First-principles data

- aqueous half-reaction [MoOF4(OH)]²⁻ + H⁺ + e⁻ ⇌ [MoF4(OH)2]²⁻: ωB97M-V/C-PCM//B3LYP-D4 with no outer waters (remark: the same calculation in ωB97M-V/SMD missed its lab check) standard reduction potential vs SHE -0.22 V
- aqueous half-reaction [Pt(OH)3(H2O)3]⁺ + 2 H⁺ + 2 e⁻ ⇌ [Pt(OH)(H2O)3]⁺ + 2 H2O: ωB97M-V/SMD//B3LYP-D4 with 12 explicit outer waters plus a DLPNO-CCSD(T) correction found without them (remark: the method's mean absolute error on like measurements is 0.09 V) standard reduction potential vs SHE 0.91 V
- aqueous half-reaction [V(H2O)6]³⁺ + e⁻ ⇌ [V(H2O)6]²⁺: LC-ωPBE-D3(BJ)/SMD//B3LYP-D4 with no outer waters and a literature proton hydration energy (remark: the same calculation in ωB97M-V/SMD missed its lab check; the method's mean absolute error on like measurements is 0.44 V) standard reduction potential vs SHE 0.66 V
- the aqueous half-reaction [WO(OH)2(H2O)3]⁺ + H⁺ + e⁻ ⇌ [W(OH)3(H2O)3]⁺: r2SCAN-D4/SMD//B3LYP-D4 with no outer waters (remark: the same calculation in ωB97M-V/SMD missed its lab check; the method's mean absolute error on like measurements is 0.26 V) standard reduction potential vs SHE -0.90 V
- aqueous half-reaction [Fe(C2H3O2)(H2O)5]²⁺ + e⁻ ⇌ [Fe(C2H3O2)(H2O)5]⁺, ligand, in any protonation state: acetate: PBE0-D3(BJ)/SMD//B3LYP-D4 with 12 explicit outer waters (remark: the method's mean absolute error on like measurements is 0.19 V) standard reduction potential vs SHE 0.86 V
- aqueous half-reaction [SnCl3(OH)(H2O)2] + 2 e⁻ ⇌ [SnCl3(OH)]²⁻ + 2 H2O: DLPNO-CCSD(T)/CBS//B3LYP-D4 plus ωB97M-V/SMD solvation with no outer waters and a literature proton hydration energy (remark: the same calculation in ωB97M-V/SMD missed its lab check; the method's mean absolute error on like measurements is 0.29 V) standard reduction potential vs SHE -0.06 V
- aqueous half-reaction [MoO2(H2O)4]²⁺ + H⁺ + e⁻ ⇌ [MoO(OH)(H2O)4]²⁺: ωB97M-V/SMD//B3LYP-D4 with 12 explicit outer waters (remark: the method's mean absolute error on like measurements is 0.19 V) standard reduction potential vs SHE 0.54 V
- aqueous half-reaction [Ni(OH)(H2O)5]²⁺ + H⁺ + e⁻ ⇌ [Ni(H2O)6]²⁺: PBE0-D3(BJ)/SMD//B3LYP-D4 with 12 explicit outer waters (remark: the method's mean absolute error on like measurements is 0.19 V; a ligand is largely a radical, so the oxidation state is only formal) standard reduction potential vs SHE 2.58 V